DFT results

PET-OMAD-S (machine-learned potential) gives Ca4Al2N in No. 141 a formation energy per atom of -0.5 eV atom⁻¹.
LDA+U gives the (010) surface plane of PbCuF4 in No. 12 (8.6-Å-thick slab) (remark: doubtful: it includes the strain energy of another functional's geometry) a surface energy σ of 0.7 J/m2.